Formula & Space group & Case & Theory & Work function φ [eV] \\
\hline
SnAsTe$_3$ & R3m, rhombohedral & 2D sheet, 1L & r2SCAN+rVV10 & 5.0 \\
Ca-Pd-Cu-Zn compound CaPdCuZn & R3m, rhombohedral & (11$\bar{2}$0)-oriented surface, d$_{slab}$ = 6.4 Å & hybrid DFT (HSE06) & 3.8 \\